Compound, Space group, Method, Mean bond length between the Rb site and its 6 nearest neighbours [Å]
Rb₂CN₂, C2/m, hybrid DFT (HSE06), 3.053
Rb₄AuI₂Cl, P2/m, DFT (r2SCAN), 3.550
ordered Na₀.₅Rb₀.₅LaTe₂, P2/m, hybrid DFT (HSE06), 3.556
Rb2TlInBr4, P2/m, DFT (r2SCAN), 3.436
Rb₂ThPbSeS₃, Pm, DFT (r2SCAN), 3.405
RbSbO₂, C2/c, DFT (r2SCAN), 3.011